HISS gives the nitrogen-on-oxygen substitutional defect in InGaZnO₄ (amorphous, low density, 4.75 g/cm³) (mean over sites) (remark: a learned potential made the glass; not checked against measurements, and a related check on crystals missed) a transition level ε(-/+) measured down from the CBM of 1.32 eV and a transition level ε(-/+) measured from the VBM of 2.15 eV.